Computed values

With DFT (PBE), we obtain for In₅AlP₆ [Cm, #8] a mean atomic volume of 25.4 Å3/atom. With DFT-LDA, we obtain for CrMnV2O8 [C2/m] (+0.5% biaxial strain in the (001) plane) a mean atomic volume of 11.1 Å3/atom. Calculations on Sr₂TiPbO₆ [Amm2, #38] with DFT (PBE) yield a mean atomic volume of 14.5 Å3/atom. Calculations on ordered Cd₀.₂₅Zn₀.₇₅S₀.₅Se₀.₅ [P3m1, #156] (uniaxial strain ε = -2.4% along [11̄00]) with DFT (PBE) yield a mean atomic volume of 23.0 Å3/atom.